Computed values

orthorhombic TiNiSi [Pnma], (010) face, 3.6 Å film by GGA-PBE => density of states within about 0.2 eV of the Fermi energy 0.866 states/eV per atom
Mn1 Mo1 N2 [P6_3/mmc], (11-20) face, 4.2 Å film by r²SCAN => density of states within about 0.2 eV of the Fermi energy 0.611 states/eV per atom, spin polarization around the Fermi energy -21.28 %, max. atomic spin moment ms 2.393 μ_B
Al6 Hf1 Nb1 [C2/m] by GGA-PBE => density of states within about 0.2 eV of the Fermi energy 0.273 states/eV per atom
antifluorite Mg2Sn [Fm-3m], (110) surface, 7.1 Å film by GGA-PBEsol (remark: doubtful) => density of states within about 0.2 eV of the Fermi energy 0.219 states/eV per atom
Hf1 N1 Ti1 [Pmn2_1], (010) face, 10.3 Å film by GGA-PBEsol => density of states within about 0.2 eV of the Fermi energy 0.926 states/eV per atom
Se4 Sn1 V1 [P2/m], ultrathin sheet, 2 layers by r2SCAN+D3(BJ) => density of states within about 0.2 eV of the Fermi energy 0.397 states/eV per atom, spin polarization around the Fermi energy 58.60 %, max. atomic spin moment ms 1.402 μ_B
6R-tantalum(IV) sulfide, ultrathin sheet, 1 layer by GGA-PBE => density of states within about 0.2 eV of the Fermi energy 0.470 states/eV per atom
Ce1 La1 Te6 [Amm2] by PBE+D3 (remark: doubtful) => density of states within about 0.2 eV of the Fermi energy 0.750 states/eV per atom, spin polarization around the Fermi energy 64.67 %